GGA-PBEsol run on chromium difluoride (CrF2) (space group No. 14) finished: minimum interatomic distance = 1.963 angstrom
GGA-PBE run on Sn2Ge2SeTe3 (space group No. 8) finished: minimum interatomic distance = 2.851 angstrom
GGA-PBE run on PtCo2Fe3 (space group No. 10) finished: minimum interatomic distance = 2.408 angstrom
GGA-PBEsol run on InAl3As4 (space group Cm) finished: minimum interatomic distance = 2.434 angstrom
r²SCAN run on NiPtGeSi (space group No. 11) finished: minimum interatomic distance = 2.346 angstrom
GGA-PBE run on ordered CoGe0.5Si0.5 (space group No. 12) finished: minimum interatomic distance = 2.306 angstrom
GGA-PBEsol run on Zr4CN3 (space group No. 12) finished: minimum interatomic distance = 2.279 angstrom
GGA-PBEsol run on AlIn4P2As3 (space group No. 5) finished: minimum interatomic distance = 2.381 angstrom
GGA-PBE run on alpha-tungsten diphosphide finished: minimum interatomic distance = 2.203 angstrom
GGA-PBE run on Ni2PAsS2 (space group P21) finished: minimum interatomic distance = 2.173 angstrom
GGA-PBE run on MnCu5 (space group P2/m) finished: minimum interatomic distance = 2.566 angstrom
GGA-PBE run on ordered GaAs0.6Sb0.4 (space group No. 5) finished: minimum interatomic distance = 2.497 angstrom
GGA-PBEsol run on Mo2VGeSi5 (space group No. 8) finished: minimum interatomic distance = 2.525 angstrom
r²SCAN run on Al2GaInN4 (space group No. 8) finished: minimum interatomic distance = 1.854 angstrom
GGA-PBE run on TiWNi4 (space group C2/m) finished: minimum interatomic distance = 2.551 angstrom
GGA-PBE run on SnCuNiCo (space group No. 11) finished: minimum interatomic distance = 2.506 angstrom